First-principles data

r2SCAN shifted to the HSE06 gap predicts that BaHgO2 in P6322 has a refractive index at long wavelengths of 1.99, an electronic permittivity of 3.98, a refractive index at 589 nm of 2.05, a birefringence at long wavelengths of 0.176, a birefringence at 589 nm of 0.201 and a Abbe number of 25.
r²SCAN predicts that AuNi₃N in Pm-3m has a unscreened plasma energy of free electrons of 4.17 eV, a sunlight absorbed by an opaque piece of 47 %, a daylight through a 10 nm film of 39 % and a mean interband ε2 from 800 to 2500 nm of 30.
r²SCAN gives SnAg₃Mg₄ in R-3m a volume of 19.3 Å³/atom.
r²SCAN predicts that CrLaO₄F in C2/m has an energy above hull of 11 meV/atom, a cohesive energy of 5.68 eV/atom and a density of 3.78 g/cm³.
r²SCAN gives PtCo₃Fe₂ in P-1 a plasma frequency of 5.60 eV, a rms Fermi velocity of 4.82 ×10⁵ m/s, a resistivity times mean free path of 10.8 ×10⁻¹⁶ Ω m², a lowest plasma frequency of 5.40 eV, a highest plasma frequency of 5.84 eV and a resistivity times mean free path along best axis of 9.53 ×10⁻¹⁶ Ω m².
r²SCAN predicts that PaGe₃ in Pm-3m has an electrons per atom (filled shells, Ge 4p) of 2.3 and a band centre from the Fermi level (filled shells, Ge 4p) of -3.14 eV.
r2SCAN+rVV10 predicts that PbMgSnBr6 in P42nm has an electrons per atom (filled shells, Pb 6s) of 2.0, a band centre from the valence band top (filled shells, Pb 6s) of -6.88 eV, an electrons per atom (filled shells, Pb 6p) of 1.3, an electrons per atom (filled shells, Sn 5s) of 2.0, a band centre from the valence band top (filled shells, Sn 5s) of -4.87 eV and an electrons per atom (filled shells, Sn 5p) of 1.4.
r2SCAN+rVV10 gives SrAuBi3 in Pmn21 a states at the Fermi level per eV per atom of its element (Sr 4d) of 0.20, a states at the Fermi level per eV per atom of its element (Au 5d) of 0.083, a states at the Fermi level per eV per atom of its element (Bi 6s) of 0.024 and a states at the Fermi level per eV per atom of its element (Bi 6p) of 0.38.
r²SCAN predicts that Tl₂LiRb₃F₉ in P-3m1 has an absorption of a small sphere in water (400 to 700 nm) of 4.1 μm²/μm³ and an absorption of a small sphere in water (700 to 1350 nm) of 10 μm²/μm³.
r²SCAN gives CdAgLa in P-6m2 an interband ε2 (3 eV) of 7.8 and an interband ε2 (5 eV) of 4.8.
r2SCAN+U+rVV10 predicts that MnCs₂Br₄ in Pnma has an energy above hull of 23 meV/atom and a density of 3.99 g/cm³. When MnCs2Br4 (Pnma) is measured, the density is 3.81 g/cm³ (orthorhombic, flotation).
r2SCAN+rVV10 gives CaAg₂C₂O₆ in P-3 a gap slope with pressure of 57.3 meV/GPa, a computed gap slope with log volume of -2.56 eV, a computed least direct gap slope with log volume of -2.94 eV and a hydrostatic bulk modulus of 44.7 GPa.
r2SCAN+rVV10 predicts that LiGeSbTe₃ in P3m1 has a volume of 27.6 Å³/atom.
r²SCAN gives Ba2MgAu3 in Fmmm a computed band gap of 0.00 eV.
r2SCAN+rVV10 gives C₁₅H₁₃ClN₄O₂ in P-1 an electrons per atom (filled shells, C 2p) of 2.6, a band centre from the valence band top (filled shells, C 2p) of -5.16 eV, an electrons per atom (filled shells, H 1s) of 0.6, a band centre from the valence band top (filled shells, H 1s) of -5.92 eV, an electrons per atom (filled shells, O 2p) of 4.7 and a band centre from the valence band top (filled shells, O 2p) of -3.74 eV.
r²SCAN predicts that PdNiBaGe₂ in I-4m2 has a volume of 21.4 Å³/atom.
r²SCAN predicts that Ni₄ZrB₄ in P4₂/nmc has a states at the Fermi level of 0.47 per eV per atom.
r2SCAN+U predicts that V₂MnBaK₂O₈ in P-3m1 has a field gradient Vzz (K) of -0.086 ×10²¹ V/m², a field gradient's asymmetry (K) of 0.00, a quadrupole coupling size (K) of 0.126 MHz, a highest NQR line (K) of 0.063 MHz, a field gradient Vzz (Ba) of -16.5 ×10²¹ V/m² and a field gradient's asymmetry (Ba) of 0.00.
r²SCAN gives MgCoP in P4/nmm an interband ε2 (3 eV) of 8.2 and an interband ε2 (5 eV) of 9.0.
r²SCAN gives Al₃RhLa₃Si₂ in P-62m an absorption of a small sphere in water (400 to 700 nm) of 11 μm²/μm³ and an absorption of a small sphere in water (700 to 1350 nm) of 3.6 μm²/μm³.
r²SCAN gives the 119Sn Mössbauer spectrum of Pd2InSn in Pmmn an isomer shift against CaSnO3 or SnO2 (Sn) of 2.00 mm/s, a quadrupole splitting (Sn) of -0.66 mm/s, a field gradient Vzz (Sn) of 7.89 ×10²¹ V/m² and a field gradient's asymmetry (Sn) of 0.27.
r²SCAN predicts that Zn₅Pd₄Zr in P4/mmm has a volume of 14.8 Å³/atom.
r2SCAN+rVV10 shifted to the HSE06 gap predicts that CsYZn2Cl8 in R-3 has a refractive index at long wavelengths of 1.75, an electronic permittivity of 3.05, a refractive index at 589 nm of 1.77, a birefringence at long wavelengths of 0.011, a birefringence at 589 nm of 0.012 and a Abbe number of 41.
r²SCAN gives In₃Pt₂MgBa₂ in Cm a wavelength (dip in reflectance) of 520 nm and a reflectance (dip in reflectance) of 47 %.